Relaxed structures from a DFT study of the etch step (*C)2CH2 + H(g) → (*C)CH3 + *C• (H• breaking the C-C back bond; once the site has reacted with 1 H2) on diamond(111), with one H on each top C atom

They can include metastable forms and reference structures, such as a clean host or a free molecule. Learned potentials proposed many of the starting structures, and made any amorphous part.

A slab (C96H35, net moment 1 μB), relaxed in r2SCAN+rVV10 with the first 48 atoms held:
131
Lattice="10.0616 0 0 -5.0308 8.7136 0 0 0 22.5" pbc="T T F"
H 1.258 0.726 6
H 3.773 0.726 6
H 6.288 0.726 6
H 8.804 0.726 6
H 0 2.905 6
H 2.515 2.905 6
H 5.031 2.905 6
H 7.546 2.905 6
H -1.258 5.083 6
H 1.258 5.083 6
H 3.773 5.083 6
H 6.288 5.083 6
H -2.515 7.261 6
H 0 7.261 6
H 2.515 7.261 6
H 5.031 7.261 6
C 1.258 0.726 7.101
C 3.773 0.726 7.101
C 6.288 0.726 7.101
C 8.804 0.726 7.101
C 0 2.905 7.101
C 2.515 2.905 7.101
C 5.031 2.905 7.101
C 7.546 2.905 7.101
C -1.258 5.083 7.101
C 1.258 5.083 7.101
C 3.773 5.083 7.101
C 6.288 5.083 7.101
C -2.515 7.261 7.101
C 0 7.261 7.101
C 2.515 7.261 7.101
C 5.031 7.261 7.101
C 0 0 7.615
C 2.515 0 7.615
C 5.031 0 7.615
C 7.546 0 7.615
C -1.258 2.178 7.615
C 1.258 2.178 7.615
C 3.773 2.178 7.615
C 6.288 2.178 7.615
C -2.515 4.357 7.615
C 0 4.357 7.615
C 2.515 4.357 7.615
C 5.031 4.357 7.615
C -3.773 6.535 7.615
C -1.258 6.535 7.615
C 1.258 6.535 7.615
C 3.773 6.535 7.615
C 2.519 0.002 9.145
C -1.256 2.178 9.15
C 1.259 2.167 9.135
C -3.773 6.538 9.149
C -1.265 6.542 9.138
C -5.028 8.711 9.146
C 5.036 0.003 9.153
C 7.55 0 9.154
C 3.776 2.183 9.153
C 6.291 2.181 9.152
C -2.514 4.358 9.151
C 0 4.352 9.154
C 2.507 4.355 9.186
C 5.031 4.361 9.156
C 1.258 6.532 9.185
C 3.761 6.528 9.195
C 0.002 1.447 9.655
C 2.52 1.45 9.653
C 5.035 1.457 9.662
C 7.549 1.455 9.664
C -1.256 3.631 9.663
C 1.253 3.6 9.651
C 3.775 3.639 9.677
C 6.291 3.634 9.665
C -2.514 5.812 9.659
C -0.005 5.812 9.666
C 5.036 5.812 9.67
C -3.767 7.99 9.659
C -1.256 7.994 9.655
C 1.266 7.99 9.675
C 3.779 7.99 9.666
C 2.479 5.791 9.753
C -0.134 5.903 11.146
C 0.003 1.446 11.199
C 2.528 1.45 11.193
C 5.038 1.462 11.206
C 7.556 1.462 11.209
C 1.244 3.53 11.162
C -1.247 3.631 11.206
C 3.785 3.645 11.223
C 6.299 3.638 11.211
C -2.511 5.816 11.204
C 5.074 5.823 11.204
C -3.757 7.996 11.205
C -1.257 8.012 11.195
C 1.277 8.004 11.217
C 3.806 8.022 11.198
H 1.157 4.548 11.46
C 2.602 5.877 11.585
C 1.27 0.731 11.687
C 3.779 0.736 11.686
C 6.293 0.742 11.696
C 8.826 0.741 11.685
C 0 2.875 11.683
C 2.522 2.89 11.68
C 5.04 2.909 11.698
C 7.556 2.913 11.697
C -1.244 5.089 11.694
C 6.316 5.094 11.692
C -2.502 7.271 11.691
C 0.001 7.283 11.686
C 5.057 7.278 11.691
C 3.886 5.097 11.769
C 2.58 7.37 11.762
H 1.271 0.736 12.791
H 3.771 0.733 12.791
H 6.287 0.746 12.8
H 8.834 0.737 12.79
H 2.514 2.834 12.779
H 0.014 2.881 12.787
H 5.044 2.898 12.802
H 7.557 2.911 12.801
H 4.09 5.001 12.846
H -1.245 5.102 12.798
H 6.315 5.101 12.796
H -2.499 7.273 12.795
H -0.044 7.299 12.785
H 5.05 7.277 12.796
H 2.598 7.611 12.833
C 1.867 5.447 12.963
H 0.848 5.763 13.113
H 1.925 4.399 13.208
H 2.472 5.956 13.718

A slab (C96H35, net moment 1 μB), relaxed in r2SCAN+rVV10 with the first 48 atoms held:
131
Lattice="10.0616 0 0 -5.0308 8.7136 0 0 0 22.5" pbc="T T F"
H 1.258 0.726 6
H 3.773 0.726 6
H 6.288 0.726 6
H 8.804 0.726 6
H 0 2.905 6
H 2.515 2.905 6
H 5.031 2.905 6
H 7.546 2.905 6
H -1.258 5.083 6
H 1.258 5.083 6
H 3.773 5.083 6
H 6.288 5.083 6
H -2.515 7.261 6
H 0 7.261 6
H 2.515 7.261 6
H 5.031 7.261 6
C 1.258 0.726 7.101
C 3.773 0.726 7.101
C 6.288 0.726 7.101
C 8.804 0.726 7.101
C 0 2.905 7.101
C 2.515 2.905 7.101
C 5.031 2.905 7.101
C 7.546 2.905 7.101
C -1.258 5.083 7.101
C 1.258 5.083 7.101
C 3.773 5.083 7.101
C 6.288 5.083 7.101
C -2.515 7.261 7.101
C 0 7.261 7.101
C 2.515 7.261 7.101
C 5.031 7.261 7.101
C 0 0 7.615
C 2.515 0 7.615
C 5.031 0 7.615
C 7.546 0 7.615
C -1.258 2.178 7.615
C 1.258 2.178 7.615
C 3.773 2.178 7.615
C 6.288 2.178 7.615
C -2.515 4.357 7.615
C 0 4.357 7.615
C 2.515 4.357 7.615
C 5.031 4.357 7.615
C -3.773 6.535 7.615
C -1.258 6.535 7.615
C 1.258 6.535 7.615
C 3.773 6.535 7.615
C 1.258 2.149 9.111
C -2.514 8.711 9.142
C 5.029 8.711 9.142
C 5.031 0.008 9.152
C 7.546 0.008 9.153
C -1.257 2.183 9.152
C 3.773 2.183 9.151
C 6.288 2.187 9.153
C 0.008 4.35 9.165
C -2.513 4.363 9.158
C 2.507 4.35 9.165
C 5.028 4.363 9.158
C -3.773 6.537 9.157
C -1.247 6.533 9.177
C 1.258 6.54 9.187
C 3.762 6.533 9.178
C -0.002 1.443 9.649
C 2.518 1.443 9.649
C 1.258 3.562 9.602
C 5.03 1.464 9.663
C 7.547 1.464 9.663
C -1.254 3.64 9.671
C 3.769 3.64 9.671
C 6.288 3.641 9.67
C -2.51 5.813 9.676
C 0.03 5.808 9.729
C 2.485 5.808 9.733
C 5.025 5.813 9.676
C -3.773 7.989 9.659
C -1.26 7.996 9.654
C 1.258 8.003 9.673
C 3.776 7.996 9.657
C 1.258 3.452 11.077
C -0.006 1.445 11.195
C 2.521 1.444 11.196
C 5.026 1.479 11.208
C 7.552 1.479 11.208
C -1.243 3.648 11.218
C 3.758 3.648 11.218
C 6.288 3.649 11.218
C -2.513 5.823 11.225
C 5.028 5.823 11.225
C -3.773 7.995 11.206
C -1.279 8.034 11.187
C 1.259 8.044 11.225
C 3.795 8.034 11.185
H 1.257 4.454 11.261
C -0.008 5.901 11.369
C 2.523 5.902 11.368
C 1.258 0.728 11.687
C 3.764 0.748 11.682
C 8.814 0.748 11.682
C 6.288 0.772 11.699
C 0.007 2.877 11.662
C 2.509 2.878 11.662
C 5.023 2.926 11.702
C 7.554 2.926 11.702
C 6.288 5.101 11.709
C -2.517 7.283 11.694
C 5.033 7.283 11.693
C -0.053 7.372 11.695
C 2.572 7.374 11.714
C -1.259 5.105 11.753
C 3.774 5.104 11.753
C 1.257 5.599 12.259
H 1.258 0.733 12.791
H 3.757 0.735 12.786
H 8.821 0.737 12.786
H 6.287 0.774 12.802
H 0.064 2.898 12.765
H 2.451 2.898 12.765
H 5.023 2.915 12.806
H 7.554 2.916 12.806
H 1.255 4.673 12.827
H 6.288 5.097 12.813
H -2.504 7.299 12.798
H 5.023 7.299 12.797
H -0.124 7.49 12.823
H 2.631 7.48 12.806
H -1.331 5.062 12.853
H 3.847 5.061 12.853
H 1.255 6.334 13.062
H -0.28 7.736 14.22
